First-principles data

- V6O13 (hexavanadium tridecaoxide) [C2/m, #12]: r2SCAN+U, harmonic lowest q = 0 optical phonon wavenumber at the r2SCAN+U level (negative for an unstable mode) -194 cm-1, highest Γ-point phonon frequency without LO-TO splitting (r2SCAN+U) 911 cm-1, minimum phonon frequency over cell-doubling q-points calculated with r2SCAN+U (negative values indicate imaginary modes) -653 cm-1, lowest phonon frequency ω_min in r2SCAN+U (negative if imaginary, otherwise set to 0) -653 cm-1, highest r2SCAN+U phonon frequency 911 cm-1
- K6Li2MnW6O24·12H2O [R-3m]: harmonic phonons (r2SCAN+U+rVV10, with PBEsol+U's Born charges) lowest q = 0 optical phonon wavenumber at the r2SCAN+U level (negative for an unstable mode) 18 cm-1, highest Γ-point phonon frequency without LO-TO splitting (r2SCAN+U) 3702 cm-1, minimum phonon frequency over cell-doubling q-points calculated with r2SCAN+U (negative values indicate imaginary modes) 16 cm-1, lowest phonon frequency ω_min in r2SCAN+U (negative if imaginary, otherwise set to 0) 0 cm-1, highest r2SCAN+U phonon frequency 3720 cm-1, centroid of the r2SCAN+U phonon DOS 780 cm-1